Calculated properties

With r²SCAN and r²SCAN+rVV10, we obtain for Ag2ScAlTe4 in #82 (remark: signs depend on the cell's orientation) an ions' part of the Pockels coefficient (r41) of -1.52 pm/V, an ions' part of the Pockels coefficient (r63) of -1.45 pm/V, an ions' part of the Pockels coefficient (r13) of 0.47 pm/V and an ions' part of the Pockels coefficient (r51) of 0.39 pm/V.

Calculations on GaO in #92 with DFT-r2SCAN (remark: signs depend on the cell's orientation) yield an ions' part of the Pockels coefficient (r41) of -0.33 pm/V.

Calculations on luzonite Ga3AlAs4 in #215 with DFT-r2SCAN (remark: signs depend on the cell's orientation) yield an ions' part of the Pockels coefficient (r41) of 0.83 pm/V.

Calculations on SnGeS2 in #31 with r²SCAN and r²SCAN+rVV10 (remark: signs depend on the cell's orientation) yield an ions' part of the Pockels coefficient (r51) of 0.56 pm/V, an ions' part of the Pockels coefficient (r33) of 3.69 pm/V, an ions' part of the Pockels coefficient (r13) of 2.01 pm/V, an ions' part of the Pockels coefficient (r23) of -0.15 pm/V and an ions' part of the Pockels coefficient (r42) of 0.22 pm/V.

With DFT-r2SCAN, we obtain for AgAlGeO4 in I-4 (remark: signs depend on the cell's orientation) an ions' part of the Pockels coefficient (r13) of 2.27 pm/V, an ions' part of the Pockels coefficient (r51) of 1.04 pm/V, an ions' part of the Pockels coefficient (r63) of -0.32 pm/V and an ions' part of the Pockels coefficient (r41) of -0.31 pm/V.

With DFT-r2SCAN, we obtain for Zn2TeS in P-4m2 (remark: signs depend on the cell's orientation) an ions' part of the Pockels coefficient (r51) of -0.24 pm/V and an ions' part of the Pockels coefficient (r13) of -0.16 pm/V.

With DFT-r2SCAN, we obtain for Al2Sn2S5 in #33 (remark: signs depend on the cell's orientation) an ions' part of the Pockels coefficient (r33) of -10.2 pm/V, an ions' part of the Pockels coefficient (r23) of -3.09 pm/V, an ions' part of the Pockels coefficient (r42) of -0.14 pm/V, an ions' part of the Pockels coefficient (r51) of -0.83 pm/V and an ions' part of the Pockels coefficient (r13) of 0.44 pm/V.

Calculations on Ca4Bi6O13 in Amm2 with DFT-r2SCAN (remark: signs depend on the cell's orientation) yield an ions' part of the Pockels coefficient (r51) of -5.93 pm/V, an ions' part of the Pockels coefficient (r23) of -0.40 pm/V, an ions' part of the Pockels coefficient (r33) of -0.78 pm/V, an ions' part of the Pockels coefficient (r42) of 1.65 pm/V and an ions' part of the Pockels coefficient (r13) of -0.32 pm/V.